Compound	Symmetry	Functional	Remark	Energy of mixing from HfGe2Si3N8 and HfZr2Si3N8 in the Pm structure [meV/atom]
ordered Hf0.5Zr0.5Ge0.5Si1.5N4	Pm	r²SCAN+D3(BJ)	doubtful: it includes the strain energy of another functional's geometry	13.05